{"formula": "Lu5Ge3C", "sg": "P63/mcm, hexagonal", "xc": "r²SCAN", "volume [Å³/atom]": 20.5}
{"formula": "AgLiSe", "sg": "Fddd, orthorhombic", "xc": "HSE", "theoretical band gap [eV]": 1.35}
{"formula": "cubic VPbO3", "xc": "GGA-PBE", "energy of formation [eV/atom]": -1.85}
{"formula": "CoLuGeSi", "sg": "Cmcm, orthorhombic", "xc": "r²SCAN", "net moment [μB/atom]": 0.00}
{"formula": "Mn3AgSe4", "sg": "I-42m, tetragonal", "xc": "r²SCAN+rVV10", "energy of formation [eV/atom]": -0.66}
{"formula": "NiLi3H6", "sg": "Fm-3m, cubic", "xc": "r²SCAN", "energy of formation [eV/atom]": -0.25}
{"formula": "MgB2O4", "sg": "P21/c, monoclinic", "xc": "r²SCAN", "energy of formation [eV/atom]": -2.70}
{"formula": "Mg(OH)2·H2O", "sg": "P1", "xc": "r²SCAN+D3", "volume [Å³/atom]": 7.1}
{"formula": "Zr2AsTe", "sg": "P63/mmc", "xc": "r²SCAN", "volume [Å³/atom]": 22.7}
{"formula": "Fe4Hf3Ge4", "sg": "Immm, orthorhombic", "xc": "r²SCAN", "density [g/cm³]": 10.28, "cohesive energy [eV/atom]": 5.25, "states at Fermi level [per eV per atom]": 0.41}
{"formula": "FeMgLa2O6", "sg": "C2/m, monoclinic", "xc": "r²SCAN+U", "net moment [μB/atom]": 0.00}
{"formula": "MnGe", "sg": "P4/mmm, tetragonal", "xc": "r²SCAN", "volume [Å³/atom]": 15.2}
{"formula": "NiSBr", "sg": "Pmmn, orthorhombic", "xc": "r²SCAN+rVV10", "energy of formation [eV/atom]": -0.44}
{"formula": "Mo4TcGeB2", "sg": "I4/mcm", "xc": "r²SCAN", "net moment [μB/atom]": 0.00}
{"formula": "Fe5SiO8", "sg": "R3m, rhombohedral", "xc": "r²SCAN+U", "largest atomic moment [μB]": 3.87, "magnetisation [T]": 0.96, "lead of parallel spins over the best other order [meV per magnetic atom]": -129}
{"formula": "Mn3SiO8", "sg": "Cmmm, orthorhombic", "xc": "r²SCAN", "energy of formation [eV/atom]": -2.21}